We ran LAK on r2SCAN geometries on an O atom (bonded to 3 Ga at 1.85 to 1.92 Å) in underdense amorphous InGaZnO4 of density 5.53 g/cm³ (defect-free, melt-quenched sample 8) (remark: such values missed their lab check; a learned potential made the glass) and found that its quadrupole coupling C_Q of ¹⁷O is 4.94 MHz.